Computed values

According to DFT-HSE06, Zr on Hf's site next to a vacancy of O in monoclinic HfO2 (P21/c) (on the O site with 4 Hf neighbours at a mean 2.20 Å, net spin 1 μB at charge +1 and 0 μB at charge 0, in a metastable form at charge +1) (remark: such values missed their lab check) has a ΔE_rel at q = +1, initial geometry q = 0 of 0.97 eV, a S_HR in charge state +1, from the geometry of charge state 0 of 29, an accepting-mode phonon energy ħΩ for charge state +1, along the +1/0 configuration coordinate of 27 meV, a ΔE_rel at q = 0, initial geometry q = +1 of 0.97 eV, a S_HR in charge state 0, from the geometry of charge state +1 of 28 and an accepting-mode phonon energy ħΩ for charge state 0, along the +1/0 configuration coordinate of 28 meV.